First-principles data

O3-NaCoO2 (R-3m)
functional: vdW-DF2
volume: 10.2 Å³ per atom

Mg4SSeTe2 (P-42m, #111), +1% biaxial strain in the (001) plane, other dimensions held
functional: SCAN
energy relative to the unstrained cell: 1.560 meV/atom
mean in-plane stress, positive in tension: 0.945 GPa

FeBi<sub>2</sub>AlO<sub>6</sub> (R3, #146)
functional: GGA-PBE
electron effective mass: 3.22 electron masses

GeSi<sub>2</sub>Sb<sub>4</sub> (P2<sub>1</sub>/m, #11)
functional: PET-OMat-S (machine-learned potential)
lowest optical phonon at the zone centre (negative if imaginary): -34.02 cm⁻¹